DFT results

Within r2SCAN meta-GGA, GaAg2Li (Fm-3m, no. 225) is found to have an rms group velocity of electrons at the Fermi energy of 12.92 10⁵ m/s.